DFT results

r²SCAN+rVV10 gives orthorhombic SrAg2GeS4 (0 0 1) [I222, No. 23] a surface energy of 0.53 J/m².
r²SCAN+rVV10 predicts that rhombohedral NaLiSiB3 [R-3m, No. 166] has a calculated band gap of 1.59 eV.
DFT (r2SCAN) gives hexagonal SnTaN2 [P6_3/mmc, No. 194] an energy of formation of -0.52 eV per atom.
G0W0 from r²SCAN, with the vacuum from r²SCAN gives monoclinic rubidium orthoborate (1 0 -2) [P2_1/c, No. 14] an electron affinity by G0W0 of -1.07 eV and an ionisation energy by G0W0 at the most stable face of 4.39 eV.
DFT (r2SCAN) gives monoclinic Au2GeP3 [Pc, No. 7] a volume of 19.3 Å³ per atom.
r²SCAN+rVV10 gives CsCl-type CsBr [Pm-3m] a net moment of 0.00 μB per atom.
vdW-DF3-opt2 gives trigonal W18CS35 [P3m1, No. 156] an energy of formation of -0.84 eV per atom.
DFT (r2SCAN) predicts that monoclinic HfB2O5 [P2_1/c, No. 14] has an electronic permittivity by r2SCAN of 3.78.